Computed values

HSE06 ΔSCF on r²SCAN geometries run on monoclinic hafnium oxide in P2_1/c, no. 14, interstitial O (O_i), charge +2, atom: Hf with 8 O at 2.04 to 2.27 Å, 2.3 Å from the defect (remark: such values missed their lab check, which had only other elements; the frozen core may make Hf's shifts 10 to 20% too large) finished: Hf 4f BE shift vs. pristine crystal = 0.82 eV
PBEsol ΔSCF on r²SCAN geometries run on m-HfO2(010) with TiN(001) top and bottom electrodes and 3.7 additional O atoms per nm², Hf atom (bonded to 5 O at 1.94 to 2.14 Å; 2.0 Å from the defect's centre; 3.2 Å into the monoclinic HfO2(010) from the electrode's outer plane) at an O vacancy (2.0 Å into the monoclinic HfO2(010) from the electrode's outer plane) in a stack (remark: atoms' shifts narrowly missed their lab check; one small model of the interface; includes a wider rearrangement of the stack; atoms move off their sites; the defect has rebonded away from its first site; without the defect, a final state screened by an electron from the metal, up to 1 eV under the poorly screened one; the frozen core made Hf's shifts 21% too large in test molecules) finished: E_B(Hf 4f, with defect) − E_B(Hf 4f, same atom without defect) = -0.22 eV, Hf 4f initial-state shift referenced to the same atom without the defect = -0.30 eV, ΔE_B^final(Hf 4f), screening term only, vs. the same atom without the defect = 0.08 eV